Simulation summary

| Formula | Symmetry | Case | Functional | Remark | (0/-) acceptor level above the valence band [eV] | (0/-) acceptor level below the conduction band [eV] |
|---|---|---|---|---|---|---|
| GaAlO3 | R32 | Mg on Ga's site | r2SCAN with HSE06 band edges | further charges may be stable | 1.33 | 4.69 |